First-principles data

HSE gives the (11-20) rhombohedral Cd4HgS4Se surface [R3m, #160] (4.2 Å thick layer) a nearest-neighbor distance averaged over all atoms of 2.471 Å, a separation of the film's two opposite outermost atomic planes of 2.757 Å and a min. internuclear distance of 2.450 Å.